Computed values

r2SCAN-D4 on a saddle from the learned potential OrbMol-v2 gives the gas-phase protolysis PtF6 + CH3CH(CH3)OH → Pt(CH3CH(CH3)O)F5 + HF (remark: not checked against measurements; DFT didn't confirm this saddle; strong spin-orbit coupling is left out) a transition-state electronic energy relative to the separated reactants (triplet path, step 1 of 2) of -12.2 kJ/mol.

PBE0-D3(BJ) on a saddle from the learned potential OrbMol-v2 gives the gas-phase abstraction SiH(N(CH3)2)3 + O → Si(N(CH3)2)3 + OH (remark: not checked against measurements; DFT didn't confirm this saddle) a transition-state electronic energy relative to the separated reactants (triplet path) of -33.9 kJ/mol.